Computed values

mTASK gives In4CaBi2 intermetallic (C2/m) a density of states within about 0.2 eV of the Fermi energy of 0.439 states/eV per atom.
N12 predicts that Mn2Fe3Pt2Ni3 intermetallic (P4/mmm) (remark: not the ground state) has a density of states within about 0.2 eV of the Fermi energy of 0.956 states/eV per atom, a spin polarization near the Fermi level of -39.68 % and a max. atomic spin moment ms of 3.259 Bohr magnetons.
r2SCAN+SOC predicts that Ag7Sn intermetallic (Fmmm) has a density of states within about 0.2 eV of the Fermi energy of 0.231 states/eV per atom.
OFR2 gives NbSn intermetallic (I4/mmm) ([001] axis strained uniaxially by +0.8%) a density of states within about 0.2 eV of the Fermi energy of 0.729 states/eV per atom and a mean Fermi speed of 3.468 10⁵ m/s.
r2SCAN meta-GGA gives LuNi5 intermetallic (P6/mmm) ([0001] axis strained uniaxially by +1%) a density of states within about 0.2 eV of the Fermi energy of 0.739 states/eV per atom, a spin polarization near the Fermi level of -52.78 % and a max. atomic spin moment ms of 0.461 Bohr magnetons.
vdW-DF2 predicts that ZrInSn intermetallic (Cmcm) has a density of states within about 0.2 eV of the Fermi energy of 0.525 states/eV per atom.
r2SCAN meta-GGA gives Mn2CoPt intermetallic (Cmmm) (using the Mn2CoNi cell parameters) a density of states within about 0.2 eV of the Fermi energy of 0.830 states/eV per atom, a mean Fermi speed of 3.495 10⁵ m/s and a spin polarization near the Fermi level of -7.73 %.
vdW-DF-cx gives Mg2Y3Al intermetallic (P-3m1) a density of states within about 0.2 eV of the Fermi energy of 0.965 states/eV per atom.
HSE06 hybrid DFT predicts that NiPtAl2 intermetallic (P4/mmm) (shear strain of +1.5% between the [100] and [001] directions) has a density of states within about 0.2 eV of the Fermi energy of 0.271 states/eV per atom, a mean Fermi speed of 9.868 10⁵ m/s, a ΔE vs. the undeformed cell of 0.932 meV/atom and a shearing stress of 1.550 GPa.
MGGAC gives ZrNbMn2 intermetallic (P4/mmm) a density of states within about 0.2 eV of the Fermi energy of 0.645 states/eV per atom, a spin polarization near the Fermi level of -47.40 % and a max. atomic spin moment ms of 0.459 Bohr magnetons.
DFT (PBEsol) gives hafnium niobium cobalt germanide (HfNbCoGe2) (C2/m) a density of states within about 0.2 eV of the Fermi energy of 0.548 states/eV per atom.
r2SCAN meta-GGA predicts that MAX-phase Ta2GaC has a density of states within about 0.2 eV of the Fermi energy of 0.358 states/eV per atom.